{"compound": "gas-phase bond fission of ScOBr yielding ScO + Br", "method": "B2GP-PLYP-D3(BJ)//ωB97X-D3(BJ)", "remark": "not checked against measurements", "bond dissociation energy at 0 K [eV]": 4.14}
{"compound": "surface reaction Mo(NH3)Br(ads) → Mo(NH2)Br(ads) + H(ads) on the Mo/N-terminated (001) plane of β-Mo2N", "method": "rev-vdW-DF2", "remark": "this method missed its lab check", "activation barrier from the adsorbed reactant [eV]": 0.74}
{"compound": "SiHCl3 on unpassivated RuAl(110)", "system": "undissociated, 1.00 molecules/nm²", "method": "r2SCAN+rVV10", "remark": "at best metastable, as a reacted form is lower in r2SCAN+rVV10", "deformation energy of the surface [eV]": 0.08, "deformation energy of the adsorbate [eV]": 0.02, "interaction energy of the deformed adsorbate and surface [eV]": -1.00, "nonlocal dispersion term of the adsorption energy [eV]": -0.40, "zero-point energy change on adsorption [eV]": 0.01, "highest harmonic wavenumber of the adsorbate [cm-1]": 2273}
{"compound": "pristine (0001) facet of Co", "system": "ordered monolayer of the thiol C2H6S (R-SH → RS* + ½ H2, R = ethyl)", "method": "optB88-vdW on rev-vdW-DF2 geometries", "remark": "not checked against measurements; a small difference, which magnifies errors", "reaction energy per added molecule (on going from 3.81 to 4.76 per nm², negative if favourable) [eV]": -1.8, "reaction energy per added molecule (on going from 4.76 to 5.44 per nm², negative if favourable) [eV]": -1.5}
{"compound": "MoO2F2 + Si2H6 → MoO(SiH3O)(SiH3)F2 (addition, gas phase)", "method": "PBE0-D3(BJ)//ωB97X-D3(BJ)", "remark": "not checked against measurements", "reaction enthalpy at 298 K [kJ/mol]": -55.7}
{"compound": "monoclinic Hf0.5Zr0.5O2, space group P21/c, doped with magnesium (6.25% of cation sites) and containing 3.12% compensating oxygen vacancies", "system": "no applied stress, one SQS realization with cell contents Hf15Zr15Mg2O62", "method": "HSE06", "mean static permittivity (at fixed strain)": 17.4, "lowest principal static permittivity (at fixed strain)": 15.3, "middle principal static permittivity (at fixed strain)": 18.0, "highest principal static permittivity (at fixed strain)": 18.9}
{"compound": "gaseous nHexNH2⁺", "system": "doublet, cation of: hexylamine", "method": "ωB97X-D3(BJ)", "shortest C-H bond length [Å]": 1.099, "longest C-H bond length [Å]": 1.104, "shortest C-C bond length [Å]": 1.527, "longest C-C bond length [Å]": 1.608, "C-N bond length [Å]": 1.398, "N-H bond length [Å]": 1.019}
{"compound": "the gas-phase dissociation HfCl3(OCH2CF3)⁺ (rearranged) → HfCl3⁺ + OCH2CF3", "method": "ωB97M-V//ωB97X-D3(BJ)", "remark": "not checked against measurements", "dissociation energy at 0 K [eV]": 2.47}
{"compound": "Si(100)-(2×1), with one OH and one H on each dimer, and every OH on the same side of the row, then modified (OH replaced by F: 0.8 per nm²)", "system": "recoil ejection of F from the surface, kick along the outward normal to the F atom, which has 1 F-Si bond to the surface and lies 0.59 Å below the highest atom, 1.18 nm² cell at 0 K", "method": "r2SCAN molecular dynamics", "remark": "this method missed its lab check on differences between elements' cohesive energies; from the kinematics of one elastic head-on hit from behind, so not a sputtering threshold", "minimum He ion energy to give the threshold recoil [eV]": 11.5, "minimum Ne ion energy to give the threshold recoil [eV]": 6.62, "minimum Ar ion energy to give the threshold recoil [eV]": 7.57, "minimum Kr ion energy to give the threshold recoil [eV]": 11.0, "minimum Xe ion energy to give the threshold recoil [eV]": 15.0, "minimum electron energy to give the threshold recoil [keV]": 54.4}
{"compound": "ligand exchange reaction [Al(H2O)6]³⁺ + H2NSO3⁻ → [Al(H2NSO3)(H2O)5]²⁺ + H2O in water", "system": "ligand, in any protonation state: sulfamate", "method": "PBE0-D3(BJ)/SMD//B3LYP-D4 with no outer waters", "remark": "the same calculation in ωB97M-V/SMD missed its lab check; the method's mean absolute error on like measurements is 8.8 log units", "log10 of the binding constant at 25 °C": 4.8}
{"compound": "gaseous FeOCl2", "system": "name: dichlorooxoiron", "method": "r2SCAN-D4//ωB97X-D3(BJ)", "remark": "not checked against measurements", "vertical ionization energy [eV]": 10.35, "adiabatic ionization energy (the cation is rearranged) [eV]": 10.49, "vertical electron affinity [eV]": 3.23, "adiabatic electron affinity [eV]": 3.54, "anion vertical detachment energy [eV]": 4.10}
{"compound": "hydroxylated β-Ga2O3(010) with 5.8 terminal and 5.8 bridging OH/nm²", "system": "reaction O-GaMe2* + N2O → O-GaMe(OMe)* + N2 (oxidant's insertion; following O-H* + GaMe3 → O-GaMe2* + CH4; the grafted Ga is bonded to one O and one OH of the surface), A = 1.37 nm² per surface cell", "method": "r2SCAN+rVV10", "Bader charge of the reacting Ga atom at the transition state [e]": 1.66, "Bader charge of the reacting C atom at the transition state [e]": -0.27, "Bader charge of the reacting N atom at the transition state [e]": 0.07, "Bader charge of the reacting O atom at the transition state [e]": -0.56}